DFT results

amorphous In-Ga-Zn oxide (In:Ga:Zn = 1:1:4), O atom (neighbours Ga at 1.80 Å (which has 4 O), Zn at 1.96 Å (4 O), In at 2.16 Å (5 O); 2.72 Å from the defect) at interstitial H (charge -1; as H on metal; nearest metals Zn at 1.6 Å, Zn at 1.9 Å, Zn at 2.6 Å, Zn at 2.8 Å and Zn at 2.9 Å) by LAK ΔSCF on r2SCAN geometries (remark: not checked against measurements; a learned potential made the glass; usually not the lowest form at this charge; includes a lasting rearrangement of the glass; without the cell's charged background, about 0.2 eV higher per unit of positive charge) → core-level O 1s binding-energy shift (relative to its element's mean in the defect-free film) -0.16 eV
Si3N4 (amorphous, surface NH2: 4.3 nm⁻², surface NH: 4.3 nm⁻²), band of the antisymmetric N-H stretch of hydrogen-bonded NH2 bonded to Si (one mode per cell), simulation cell of 1.2 nm² by DFT (PBEsol) (remark: not checked against measurements; one small patch, and a learned potential made the glass; rough, from few k-points) → infrared intensity (per cell, summed over both in-plane directions) 96 km/mol
otherwise H-passivated Si(001)-2×1 surface, reaction SiH2Cl2(g) → SiHCl2* + H* (dissociative adsorption) at the two atoms of one dimer (bare Si and bare Si), surface supercell of 2.36 nm² by transition-state theory on HSE06-D3(BJ)//r2SCAN+rVV10 with a ωB97M-V cluster correction (remark: r2SCAN+rVV10 missed its lab check on barriers) → log10 of the rate constant of crossing the barrier in s⁻¹ (from the adsorbed state, 800 °C) 11.3, log10 of the rate constant of crossing the barrier in s⁻¹ (from the adsorbed state, 1000 °C) 11.4
HfO2 (amorphous, initially bare) after 2-for-1 substitution of F for O at 0.8 O sites per square nanometer, cell area 1.20 nm² by r2SCAN+rVV10 (remark: from a provisional projection; one patch of a glass that a learned potential made) → mean ICOHP of the intact back bonds to O before the modification (surface Hf bonded to 1 F of the added atoms) -4.65 eV, mean ICOHP of the intact back bonds to O after the modification (surface Hf bonded to 1 F of the added atoms) -4.74 eV
pristine Cu(111), reaction [C5H9O2]* + HfCp(NMe2)3 → NMe2* + [C5H9O2]Hf(C5H5)(NMe2)2* (HfCp(NMe2)3 = (cyclopentadienyl)tris(dimethylamido)hafnium) at a full inhibitor layer of pivalic acid (bound by tBuCOOH → C5H9O2* + ½ H2; 3.4 per nm²), less one molecule per cell,, in-plane cell area 1.48 nm², pressure of the gas 10 Pa by transition-state theory on rev-vdW-DF2//r2SCAN+rVV10 (remark: not checked against measurements; a lower path may exist; a product has no bond to the surface, and might desorb; with estimated vibrations) → log10 of the net rate per site in s⁻¹, ignoring competing reactions (150 °C) -12.6, log10 of the net rate per site in s⁻¹, ignoring competing reactions (250 °C) -10.7, log10 of the net rate per site in s⁻¹, ignoring competing reactions (350 °C) -9.4
Ir on W's site in free-standing monolayer 2H-WSe2 by hybrid DFT (HSE06) (remark: a hybrid suits the metal reservoir poorly; not checked against measurements) → formation energy when neutral (from fcc Ir and bcc W) 3.16 eV
a-Ta2O5 slab with 4.7 surface OH per nm², reaction O-H* + Ru(tmm)(CO)3 → O-Ru(CO)3(tmm·H)* (Ru(tmm)(CO)3 = tricarbonyl(trimethylenemethane)ruthenium) at a full inhibitor layer of acetylacetone (enol) (bound by Hacac + OH* → C5H7O2* + H2O; 3.1 per nm²), less one molecule per cell,, in-plane cell area 1.27 nm², pressure of the gas 10 Pa by transition-state theory on optB88-vdW//r2SCAN+rVV10 (remark: not checked against measurements; one patch of a glass that a learned potential made; the slab has a lower form; with estimated vibrations) → Arrhenius activation energy of the reaction from the adsorbed state (250 °C) 1.10 eV, log10 of the rate constant of the reaction from the adsorbed state in s⁻¹ (250 °C) 1.5, log10 of the reverse rate constant in s⁻¹ (250 °C) 5.4, log10 of the forward rate per site in s⁻¹, ignoring the reverse reaction (250 °C) -2.6
InP (F-43m), slip by 1/2[1-10] on (110) by DFT (r2SCAN) (remark: not checked against measurements) → unstable stacking fault energy (also relaxed sideways) 1206 mJ/m², fraction of the slip at the energy's maximum (also relaxed sideways) 0.5
gaseous MgClI, name: chloroiodomagnesium by binary-encounter-Bethe (BEB) theory on Hartree-Fock orbitals with an ωB97M-V threshold (remark: not checked against measurements) → electron-impact ionization rate coefficient (Maxwellian electrons, kT = 2 eV) 5.1e-16 m³/s, electron-impact ionization rate coefficient (Maxwellian electrons, kT = 3 eV) 3.9e-15 m³/s, electron-impact ionization rate coefficient (Maxwellian electrons, kT = 5 eV) 2.3e-14 m³/s, electron-impact ionization rate coefficient (Maxwellian electrons, kT = 10 eV) 1e-13 m³/s
amorphous InGaZnO4 of low density (5.53 g/cm³), O atom (bonded to 1 In and 3 Zn; 3.23 Å from the defect) at interstitial H (charge -1; as H on metal; nearest metals Zn at 1.7 Å, Zn at 1.7 Å, Ga at 3.3 Å, Zn at 3.5 Å and In at 3.7 Å) by HSE06 on r2SCAN geometries (remark: such values missed their lab check; a learned potential made the glass; usually not the lowest form at this charge) → quadrupole coupling C_Q of ¹⁷O 2.42 MHz
a free-standing (100) film of 6 cation layers cut from brookite (Pbca) TiO2, indexed on a 9.2 × 5.4 × 5.1 Å cell, with 1 × (3 O replaced by 2 N) on each face per 28 Å² cell by HSE06 on r2SCAN+rVV10 geometries (remark: not checked against measurements) → surface energy (mean of both faces, relative to the crystal and free NH3 and H2O at 0 K) 3.55 J/m2, energy change from the bare film (per 3 O replaced by 2 N, taking up NH3 and giving off H2O, negative if favorable) 4.462 eV, magnitude of the difference between its faces' vacuum levels 0.00 eV, change in ionisation energy from the bare film (from the bulk band edge, mean of both faces) -1.41 eV
tetragonal rutile tin(IV) oxide, Mg replacing Sn, charge 0, spin 1, about C2v symmetry, nucleus: Sn with 6 O at 2.01 to 2.08 Å, 4.68 Å from the atom with the most spin, mean of 2 alike by hybrid DFT (HSE06) → net spin on the atom (in its Voronoi cell) 0.000 electrons
amorphous Ga-Zn-O with Ga:Zn = 1:5, O atom (bonded to 4 Zn; 2.94 Å from the defect) at an O vacancy holding one H (charge +1; as H on metal; the missing O was bonded to 4 Zn; nearest metals Zn at 1.7 Å, Zn at 2.1 Å, Zn at 2.7 Å, Zn at 2.7 Å and Ga at 3.2 Å) by HSE06 on r2SCAN geometries (remark: such values missed their lab check; a learned potential made the glass) → quadrupole coupling C_Q of ¹⁷O 2.10 MHz
rhodium monosilicide (Pnma) by r2SCAN + defect scattering theory (remark: not checked against measurements; this defect holds the excess only below a site fraction of about 3e-08 at 400 °C; only the initial slope, as a whole at.% may add far less) → residual resistivity per at.% of excess Rh (dilute limit, with Si vacancy as the compensating defect) 588 μΩ cm
two H trapped at one O vacancy in amorphous In–Zn–O with an In:Zn cation ratio of 5:1, n-type limit (E_F at the CBM), references ½O2 and ½H2 by DFT (r2SCAN) (remark: a learned potential made the glass; not checked against measurements) → standard deviation over sites of the formation energy (charge +2) 0.37 eV, standard deviation over sites of the formation energy (charge 0) 0.46 eV
amorphous HfO2 sandwiched between TiN(001) electrodes, N atom (bonded to 5 Ti at 2.12 to 2.23 Å and 1 Hf at 2.16 Å; 2.9 Å from the defect's centre; in the electrode's outer plane) at an N vacancy (in the electrode's outer plane) in a stack by LAK ΔSCF on r2SCAN geometries (remark: atoms' shifts narrowly missed their lab check; one small model of the interface; the stack has a lower, rebuilt form) → core-level N 1s binding energy (from the Fermi level, calibrated to one measured line) 397.39 eV, core-level N 1s binding-energy shift (relative to the mean line inside the electrode without the defect) 0.33 eV
the reaction CH3OH* → CH3* + OH* on Mo(110) precovered with 10.7 F per nm², 1.12 nm² cell by optB88-vdW//rev-vdW-DF2 (remark: not checked against measurements; the layer rearranges into a lower form than its reference; the layer has a lower arrangement that the search missed) → reaction energy (each species adsorbed separately) -1.29 eV
GaAs (space group F-43m) doped with Bi to 1.4×10²¹ cm⁻³ (6.25% substitution of As), neutral dopants arranged periodically, fixed undoped r2SCAN cell, without spin-orbit interaction by TASK on r2SCAN geometries (remark: not checked against measurements) → number of free carriers per dopant in the host's bands 0.00
amorphous In-Ga-O with In:Ga = 2:1, O atom (bonded to 3 In and 1 Ga at 1.90 to 2.45 Å), no defects, quench #2 by DFT (r2SCAN) (remark: such values missed their lab check; a learned potential made the glass) → quadrupole coupling C_Q of ¹⁷O 1.62 MHz, field-gradient asymmetry η 0.70
monoclinic (P21/c) ZrO2 with Ba on 3.12% of the cation sites and compensating vacancies on 1.56% of the O sites, clamped to the polar phase's (001) plane at +1% biaxial strain, in its own lowest orientation, one quasi-random Zr31BaO63 cell by r2SCAN+rVV10 → mean Born effective charge of Ba 2.89 e, mean Born effective charge of Zr 5.28 e, mean Born effective charge of O -2.64 e
wurtzite Al0.75Sc0.25N with Hf on 2.08% of the cation sites and C on 2.08% of the anion sites, stress-free, one quasi-random Al35Sc12HfCN47 cell, single domain by DFT (r2SCAN) (remark: not checked against measurements) → elastic constant C11 327 GPa, elastic constant C12 147 GPa, elastic constant C13 127 GPa, elastic constant C33 237 GPa, elastic constant C44 106 GPa
aqueous cleavage of the Si-F bond of Si(OSiH3)(OH)2-F (a cluster model of fluorinated SiO2) by water, in neat water with 3 additional explicit waters, associative route by ωB97M-V/SMD//B3LYP-D4 (remark: this method missed its lab check) → electronic energy of the product complex relative to the separated reactants -16.7 kJ/mol
gas-phase dissociative ionization e⁻ + Ru(allyl)Br → RuBr⁺ + allyl + 2 e⁻ by B2GP-PLYP-D3(BJ)//ωB97X-D3(BJ) (remark: not checked against measurements) → thermochemical threshold energy at 0 K 11.31 eV
the gas-phase reaction Lu(OtBu)3 → Lu(OH)(OtBu)2 + Me2C=CH2 by ωB97M-V//PBE0-D3(BJ) (remark: not checked against measurements) → reaction enthalpy at 298 K 65.2 kJ/mol, Gibbs energy of reaction at 298 K and 1 bar 13 kJ/mol, Gibbs energy of reaction at 500 K and 1 bar -26 kJ/mol, Gibbs energy of reaction at 700 K and 1 bar -64 kJ/mol